First-principles data

formula  symmetry  theory  d$_{avg}$ (Se site to first-shell neighbours) [angstrom]
monoclinic RuInSe$_4$  P2$_1$/c  r2SCAN  2.579
monoclinic NbSe$_3$  P2$_1$/m  r²SCAN+D3(BJ)  2.658